First-principles data

| compound | symmetry | theory | result |
|---|---|---|---|
| barium titanium borate (BaTi(BO₃)₂) | R3̄m | r²SCAN | magnetic moment per atom 0.00 μB per atom |
| NaSbTe2 | R-3m | r²SCAN | high-frequency dielectric constant ε_∞ (r2SCAN) 14.02 |
| SrSiP₂ | I4/mcm | HSE06+D3 | cell volume per atom 20.0 Å³/atom |
| AlTaO4 | P2/c | r²SCAN | m_h* along the heaviest direction 3.60 mₑ; energy separation to the next band at the valence band maximum 0.04 eV; smallest vertical gap to the next band up among states near the conduction band edge 0.00 eV; smallest energy separation to the next band among states near the valence band maximum 0.00 eV; larger of the average electron and hole effective masses 2.03 mₑ; ratio of the larger to the smaller of the average electron and hole effective masses 1.51 |
| germanium(II) iodide (GeI₂) | R3̄m | r²SCAN+D4 | calculated ΔE (lowest direct gap − fundamental gap, free-standing 1L) 0.35 eV; depth of the highest occupied state below the vacuum level in an isolated layer 6.04 eV; vacuum level difference across the freestanding monolayer 0.00 eV; calculated bandgap difference ΔE_g (isolated layer minus bulk crystal) 0.19 eV; areal magnetization of an isolated monolayer 0 μB per nm² |
| TaNbO₄Cl₂ | P2₁/m | r²SCAN+rVV10 | magnetic moment per atom 0.00 μB per atom |
| Yb₂IrIn₈ | P4/mmm | r²SCAN | cell volume per atom 23.4 Å³/atom |
| RbK(BF₄)F | P3m1 | PBEsol | magnetic moment per atom 0.00 μB per atom |